[r2SCAN+rVV10] zinc-blende InSb, Ru interstitial (remark: the guest may have taken a host atom's site): Ru–Sb nearest-neighbour bond length for charge +2 = 2.59 Å